DFT results

Compound	System	Functional	Remark	Result
stepped Cl-covered Si(001)-(2×1) with SB steps of the rebonded type	reaction SiH4(g) + Cl* → SiH3* + HCl(g) (exchange with a surface group; the two bonds swap partners) at a surface Si atom that is rebonded to a step, 4.73 nm² supercell	ωB97M-V//r2SCAN+rVV10	not checked against measurements	E_a from the adsorbed state 2.04 eV; saddle-point energy relative to the separated reactants 1.72 eV; reverse barrier from the adsorbed products 1.22 eV; overall barrier height, largest energy difference between any state and a later, higher one, counting desorption 2.04 eV
hydroxylated (101) face of α-cristobalite (SiO₂) bearing 4.9 Q³ silanols per nm²	etch step (*O)3HfF + HCl(g) → (*O)2HfClF···*OH (HCl adding across the Hf-O back bond; Hf in place of the reacting Si atom), cell area 1.63 nm²	HSE06-D3(BJ)//r2SCAN+rVV10	r2SCAN+rVV10 missed its lab check on barriers; a lower adsorbed state, with the proton already passed, may exist	E_a (from the adsorbed state) 0.27 eV
F-covered amorphous HfO₂ (6.7 F atoms/nm²)	ligand transfer F* + AlCl2(CH3) → Cl* + AlFCl(CH3), which hands Cl to a top Hf atom (originally bonded to 5 F and 1 O), 1.19 nm² supercell	HSE06-D3(BJ)//r2SCAN+rVV10	r2SCAN+rVV10 missed its lab check on barriers; a higher saddle may lie on the way; one patch of a glass that a learned potential made; the surface is metastable, as it has a lower form	E_a from the adsorbed state 0.66 eV; transition-state energy vs. reactants at infinite separation -1.64 eV; reverse barrier from the adsorbed products 0.47 eV; maximum energy climb along the path through desorption, from any state to a later one 2.27 eV
Si₀.₅Ge₀.₅(100)-(2×1):H (1 H per dimer atom)	reaction Ge-H* + HfCl4 → Ge-Cl* + HfHCl3, surface cell area 1.22 nm²	rev-vdW-DF2//r2SCAN+rVV10	r2SCAN+rVV10 missed its lab check on barriers; one random arrangement of the alloy	activation barrier relative to the adsorbed state 1.08 eV; E_TS − E(separated reactants) 0.63 eV
a-Si₃N₄ with 4.3 NH₂/nm² and 4.3 NH/nm²	reaction N-H* + hexyne → N-(hexyne·H)* (hexyne = 3-hexyne), surface cell area 1.16 nm²	rev-vdW-DF2//r2SCAN+rVV10	r2SCAN+rVV10 missed its lab check on barriers; its edge-sharing tetrahedra may be unusually reactive; one patch of a glass that a learned potential made; the slab has a lower form	activation barrier relative to the adsorbed state 1.79 eV; E_TS − E(separated reactants) 1.10 eV